Computed values

Within PBE+D3(BJ), a two-dimensional crystal of ordered GaSe$_{0.5}$S$_{0.5}$ in P3m1, trigonal (2 layers thick) is found to have a mean nearest-neighbour (NN) spacing of 2.419 Å, a z$_{max}$ − z$_{min}$ of the atomic positions of 12.60 Å and an avg. interlayer spacing of 7.851 Å.